PBEsol predicts that Ni7Mn in Fm-3m has a shear modulus of 108 GPa and a Young's modulus of 279 GPa.
r2SCAN predicts that In3YSe6 in R3 has a shear modulus of 19 GPa and a Young's modulus of 53 GPa.
r2SCAN+rVV10 gives WSn7Hg8Ag16Se8S24 in Cm a shear modulus of 11 GPa and a Young's modulus of 32 GPa.
r2SCAN+rVV10 predicts that CdAg2SiTe4 in I-4 has a shear modulus of 14 GPa and a Young's modulus of 38 GPa.
r2SCAN predicts that rocksalt yttrium monoselenide has a shear modulus of 35 GPa and a Young's modulus of 93 GPa.
r2SCAN predicts that RuNi3Si4 in R3 has a shear modulus of 90 GPa and a Young's modulus of 237 GPa.
r2SCAN predicts that Ca3PI3 in I4132 has a shear modulus of 17 GPa and a Young's modulus of 42 GPa.
r2SCAN+U predicts that Zn3Ni3As4O16 in P21/c has a shear modulus of 38 GPa and a Young's modulus of 97 GPa.
r2SCAN+rVV10 predicts that Ba3B6O11F2 in P21 has a shear modulus of 48 GPa and a Young's modulus of 123 GPa.
r2SCAN gives Zn7Mo in Fm-3m a shear modulus of 51 GPa and a Young's modulus of 135 GPa.
r2SCAN predicts that TaCr2O6 in P42/mnm has a shear modulus of 119 GPa and a Young's modulus of 308 GPa.
r2SCAN predicts that Sc3Tl in Pm-3m has a shear modulus of 42 GPa and a Young's modulus of 105 GPa.
r2SCAN+rVV10 predicts that SnTl2Sb2Te6 in P-31m has a shear modulus of 13 GPa and a Young's modulus of 34 GPa.
r2SCAN+rVV10 predicts that Nb2C in P-3m1 has a shear modulus of 96 GPa and a Young's modulus of 254 GPa.
r2SCAN+rVV10 predicts that BiAuBa2 in Fm-3m has a shear modulus of 17 GPa and a Young's modulus of 45 GPa.
PBEsol gives WV7La8O32 in P1 a shear modulus of 42 GPa and a Young's modulus of 111 GPa.